Calculated properties

With HSE06 hybrid DFT, we obtain for a F-for-O substitution (site 2 of 3) in TaLi5O5 (C2/m, monoclinic) (10% F doping) (remark: doubtful: the k-mesh, or the interpolation on it, may be too coarse) a total magnetization of the cell of 0.000 Bohr magnetons and a maximum spin magnetic moment on a single atom of 0.000 Bohr magnetons.

With PBE+D3, we obtain for an Al-for-Mg substitution in magnesium metasilicate (C2/m, monoclinic) (1 out of 6) (remark: doubtful) a total magnetization of the cell of 0.333 Bohr magnetons and a maximum spin magnetic moment on a single atom of 0.254 Bohr magnetons.

Calculations on a neutral P vacancy in AlGaP2 (P-4m2, tetragonal) (calculated in a cell of 32 atoms) with DFT (PBE) (remark: doubtful) yield a total magnetization of the cell of 0.473 Bohr magnetons and a maximum spin magnetic moment on a single atom of 0.061 Bohr magnetons.

Calculations on a neutral Ba vacancy in BST50 (P4mm, tetragonal) (calculated in a cell of 40 atoms) with LAK (remark: doubtful) yield a total magnetization of the cell of 2 Bohr magnetons.

With PBE+D3(BJ), we obtain for a neutral Cd vacancy (site 2 of 2) in ZnCd6S7 (R3, rhombohedral) (calculated in a cell of 28 atoms) (remark: doubtful: the moment doesn't fit the electron count, so bands are partly filled on this k-mesh) a total magnetization of the cell of 1.25 Bohr magnetons and a maximum spin magnetic moment on a single atom of 0.120 Bohr magnetons.

Calculations on N substituting for O (site 1 of 4) in GeSiO4 (P21) (1 in 16) with DFT-LDA yield a total magnetization of the cell of 1 Bohr magnetons and a maximum spin magnetic moment on a single atom of 0.545 Bohr magnetons.

Calculations on a N-for-O substitution (5-fold site) in sodium orthoantimonate (P2/c, monoclinic) (6.25% N doping) with DFT (PBE) yield a total magnetization of the cell of 1 Bohr magnetons and a maximum spin magnetic moment on a single atom of 0.557 Bohr magnetons.

Calculations on a neutral S vacancy (site 2 of 3) in Hf2S3Se (P3m1, trigonal) (calculated in a cell of 24 atoms) with DFT (PBE) (remark: doubtful: the moment doesn't fit the electron count, so bands are partly filled on this k-mesh) yield a total magnetization of the cell of 1.129 Bohr magnetons and a maximum spin magnetic moment on a single atom of 0.369 Bohr magnetons.

Calculations on a neutral Hf vacancy in hafnium titanate (P21212, orthorhombic) (calculated in a cell of 24 atoms) with DFT (PBEsol) yield a total magnetization of the cell of 4 Bohr magnetons and a maximum spin magnetic moment on a single atom of 0.541 Bohr magnetons.

Calculations on a neutral Al vacancy in AlScN2 (R-3m, rhombohedral) (calculated in a cell of 28 atoms) with DFT (PBEsol) (remark: doubtful) yield a total magnetization of the cell of 0.167 Bohr magnetons and a maximum spin magnetic moment on a single atom of 0.020 Bohr magnetons.

With DFT (PBE), we obtain for a neutral N vacancy in a sheet of aluminum nitride (calculated in a cell of 32 atoms) a total magnetization of the cell of 1 Bohr magnetons and a maximum spin magnetic moment on a single atom of 0.041 Bohr magnetons.

With DFT (PBE), we obtain for a neutral N vacancy in Al2NP (R3m) (28-atom cell) (remark: doubtful: the moment doesn't fit the electron count, so bands are partly filled on this k-mesh) a total magnetization of the cell of 0.786 Bohr magnetons and a maximum spin magnetic moment on a single atom of 0.039 Bohr magnetons.

With r2SCAN meta-GGA, we obtain for Sn substituting for Al in LaScAl2O6 (Imm2) (1 in 8) a total magnetization of the cell of 1 Bohr magnetons and a maximum spin magnetic moment on a single atom of 0.456 Bohr magnetons.

Calculations on neutral interstitial La in LaKO2 (R-3m, rhombohedral) (calculated in a cell of 28 atoms) with SCAN yield a total magnetization of the cell of 1 Bohr magnetons and a maximum spin magnetic moment on a single atom of 0.262 Bohr magnetons.

Calculations on a Sn-for-Sb substitution (site 4 of 4) in Al5AsSb4 (R3m, rhombohedral) (1 out of 16) with DFT (PBEsol) (remark: doubtful: the moment doesn't fit the electron count, so bands are partly filled on this k-mesh) yield a total magnetization of the cell of 0.556 Bohr magnetons and a maximum spin magnetic moment on a single atom of 0.093 Bohr magnetons.

With PBE+D3(BJ), we obtain for a neutral H vacancy in MgSr2H6 (P-3m1, trigonal) (calculated in a cell of 27 atoms) (remark: doubtful) a total magnetization of the cell of 1 Bohr magnetons.

With DFT (PBE), we obtain for a Tl-for-Cd substitution (site 2 of 2) in VInCd2As4 (I-4, tetragonal) (1 out of 8) (remark: doubtful: the moment doesn't fit the electron count, so bands are partly filled on this k-mesh) a total magnetization of the cell of 0.704 Bohr magnetons and a maximum spin magnetic moment on a single atom of 0.238 Bohr magnetons.

Calculations on a Bi-for-Ge substitution in germanium disulfide (C2/m, monoclinic) (1 out of 12) with rSCAN yield a total magnetization of the cell of 1 Bohr magnetons and a maximum spin magnetic moment on a single atom of 0.152 Bohr magnetons.

With DFT (PBE), we obtain for Au substituting for Pd in Cs2PdF6 (Fm-3m) (1 in 4) a total magnetization of the cell of 1 Bohr magnetons and a maximum spin magnetic moment on a single atom of 0.394 Bohr magnetons.

With PBE+D4, we obtain for a N-for-O substitution (next to 3 In and 1 Zn) in IGZO (R3m, rhombohedral) (1 out of 16) a total magnetization of the cell of 1 Bohr magnetons and a maximum spin magnetic moment on a single atom of 0.392 Bohr magnetons.

Calculations on an Ag-for-Si substitution (site 2 of 4) in silica (C2, monoclinic) (25% Ag doping) with PBE+D3 yield a total magnetization of the cell of 0.999 Bohr magnetons and a maximum spin magnetic moment on a single atom of 0.216 Bohr magnetons.

Calculations on a neutral O vacancy (next to 1 Ti) in Ba2TiSnO6 (Amm2) (30-atom cell) with DFT (PBEsol) (remark: doubtful: the moment doesn't fit the electron count, so bands are partly filled on this k-mesh) yield a total magnetization of the cell of 0.919 Bohr magnetons and a maximum spin magnetic moment on a single atom of 0.146 Bohr magnetons.

With DFT (PBEsol), we obtain for a vanadium-for-Ti substitution in titanium dioxide (Imma, orthorhombic) (doped at 1 in 10, biaxially strained by +3% in the (100) plane) a total magnetization of the cell of 1 Bohr magnetons and a maximum spin magnetic moment on a single atom of 0.673 Bohr magnetons.

Calculations on S substituting for P in Sr3BPO3 (P63/mmc) (12.5% S) with r2SCAN meta-GGA (remark: doubtful) yield a total magnetization of the cell of 0.238 Bohr magnetons and a maximum spin magnetic moment on a single atom of 0.003 Bohr magnetons.